r2SCAN+U gives Li6MnO4 (space group P42/nmc, No. 137) a density ρ of 2.64 g/cm^3 and a formation energy with respect to competing phases of -2 meV/atom.
DFT-r2SCAN predicts that Sr16Sn7PoO32 (space group P2/m, No. 10) has a calculated E_gap of 2.52 eV.